HSE06 ΔSCF on r²SCAN+rVV10 geometries predicts that a C atom (in C4H11O2Si; bonded to 3 H and C) of the adsorbed product of the step O-Si(nPr)(OMe)2* + H2O → O-Si(nPr)(OH)(OMe)* + MeOH (earlier: Si(nPr)(OMe)3 binds at O-H and loses OMe as MeOH) on amorphous SiO₂ bearing 4.1 OH groups per square nanometer (at a coverage of 0.69/nm²) (remark: not checked against measurements; one small patch, and a learned potential made the glass; the surface is metastable, as it has a lower form; the product may have lower forms) has a core-level C 1s binding-energy shift (relative to C bonded to 3 H and C in gaseous Si(nPr)(OMe)3) of -0.64 eV.